Computed values

SCAN run on SiO2 (space group P6222) (remark: doubtful: it includes the strain energy of another functional's geometry) finished: energy relative to the C2221 structure = 0.75 meV/atom